Calculated properties

With hybrid DFT (HSE06), we obtain for AuLaTe2 in R-3m, No. 166 a calculated band-gap energy of 1.47 eV.

Calculations on SnCu2Te3 in Imm2, No. 44 (+1% equibiaxial strain in (010)) with DFT-PBEsol yield a calculated band-gap energy of 0.00 eV.

With GW (G₀W₀@r²SCAN), we obtain for Mg3BN3 in P4/mmm, No. 123 (+0.75% equibiaxial strain in (100)) a calculated band-gap energy of 1.72 eV.

With DFT (r2SCAN), we obtain for ordered Ni2Sn0.5Si0.5O4 in F-43m, No. 216 (AFM ↑↑↓↓) a calculated band-gap energy of 2.01 eV.

With BLYP, we obtain for BiSn3Cu4Ba2 in P-4m2, No. 115 (+2% equibiaxial strain in (100)) a calculated band-gap energy of 0.00 eV.

With mBEEF, we obtain for Pd3PtMg2 in Cmmm, No. 65 (under biaxial strain of +2.25% in the (001) plane, other dimensions fixed) a calculated band-gap energy of 0.00 eV.

With hybrid DFT (HSE06), we obtain for ordered Mg0.375Hg0.125Zn0.5Te in P3m1, No. 156 a calculated band-gap energy of 1.45 eV.

Calculations on Mn3LiO6 in C2/m, No. 12 with PBEsol+DMFT yield a calculated band-gap energy of 1.53 eV.

Calculations on Ni2Pt4CoMnFe4 in P4mm, No. 99 with HSE12s yield a calculated band-gap energy of 0.00 eV.

Calculations on Mg2BeSeTe2 in Imm2, No. 44 (+1.2% equibiaxial strain in (010)) with AK13 yield a calculated band-gap energy of 3.26 eV.

With PBEsol+DMFT, we obtain for bilayer nickelate Ni2La3O6 (at 4 GPa) a calculated band-gap energy of 0.00 eV.

Calculations on ordered PbS0.6Se0.2Te0.2 in R3m, No. 160 with optB88-vdW yield a calculated band-gap energy of 0.58 eV.